{"compound": "N-decorated V_O near the interface of SiO₂ on Si₀.₇₅Ge₀.₂₅(001) strained to match Si", "system": "at a depth of 0.3 Å in the Si₀.₇₅Ge₀.₂₅ from interface 1", "method": "HISS", "remark": "one site in one model; shallow levels aren't counted; the defect moves or rebonds away from this site", "stable defect charge at E_F − E_V = 0, with E_V that of Si₀.₇₅Ge₀.₂₅ [e]": 1, "q(E_F = E_CBM), Si₀.₇₅Ge₀.₂₅ [e]": -1}